Simulation summary

At the DFT (r2SCAN) level, BAs (F-43m) with Sn on 3.12% of the B sites (1.1×10²¹ cm⁻³) (periodic array of neutral dopants, at the undoped r2SCAN lattice) (remark: not checked against measurements) shows a SOC-induced change in E_F − E_CBM (undoped host, rigid-band approximation, same electron concentration) of 0.000 eV.
At the DFT (r2SCAN) level, Cl_O-doped cubic SrTiO3 (Pm-3m) at 4.17% O-site occupancy (2.1×10^21 cm^-3) (periodically doped with neutral impurities, r2SCAN cell parameters from before doping) (remark: not checked against measurements; forms that distort the whole host were lower) shows a SOC-induced change in E_F − E_CBM (undoped host, rigid-band approximation, same electron concentration) of 0.010 eV.
At the DFT (r2SCAN) level, the F-43m AlAs host with tellurium incorporated at 1.56% of the arsenic lattice positions (3.4×10²⁰ cm⁻³) (periodically doped with neutral impurities, r2SCAN cell parameters from before doping) (remark: not checked against measurements) shows a SOC-induced change in E_F − E_CBM (undoped host, rigid-band approximation, same electron concentration) of 0.000 eV.